DFT results

transition-state theory on optB88-vdW//r2SCAN+rVV10 (no better than guessing on published processes) predicts that the initial uptake of tricarbonyl(trimethylenemethane)ruthenium after the inhibitor acetylacetone (enol) (100 Pa; a full layer wherever it stays) on bare TiN(100) versus amorphous SiO2 with 4.1 OH per nm² (precursor at 10 Pa) (remark: r2SCAN+rVV10 missed its lab check on sticking probabilities; first steps on ideal surfaces, not a film's selectivity; one patch of a glass that a learned potential made; the reference surface relaxed to a lower form; the slab has a lower form; this approach missed its lab check on selectivity; uptake on TiN(100) may be too low) has a log10 of the uptake rate on TiN(100) over that on SiO2 at 150 °C of -35.4.